Formula; Space group; Case; Method; Remark; Result; observed
Mg2NiPd; Fm-3m; -; HSE06; -; "density of states N(E) averaged over approximately E_F ± 0.2 eV 0.419 states/eV per atom; mean Fermi velocity ⟨v_F⟩ 7.114 10⁵ m/s"; -
Be3Cu5S6Se2; P3m1; -; PBEsol; -; cell volume per atom 16.4 Å³ per atom; -
RuPt2Zn; I-4m2; -; HSE03; -; "density of states N(E) averaged over approximately E_F ± 0.2 eV 0.527 states/eV per atom; mean Fermi velocity ⟨v_F⟩ 2.833 10⁵ m/s"; -
BaSiS3; C2/m; -; MGGAC; -; electron band mass 0.72 m₀; -
LaIrH6; R-3m; under biaxial strain of -2.4% in the (11-20) plane; PBEsol; without LO-TO splitting; highest-frequency Γ mode without LO–TO splitting 2092 1/cm; -
beryllium monoxide (BeO); F-43m; -; PBEsol; -; "direction-averaged optical dielectric constant 3.134; isotropically averaged refractive index n(λ → ∞) 1.770; birefringence n_∥ − n_⊥ relative to the optic axis 0.000"; "BeO (P63mc): electronic permittivity 2.9 (from n squared), refractive index 1.718 (powder, fired at 1700 C); BeO (bromellite, P63mc): size of the birefringence 0.015 (at 589 nm)"
LiLaTe2; R-3m; -; r2SCAN; without LO-TO splitting; highest-frequency Γ mode without LO–TO splitting 196 1/cm; -
Ga2SeTe2; Imm2; -; PBEsol; -; Θ_D (elastic) 193.5 K; -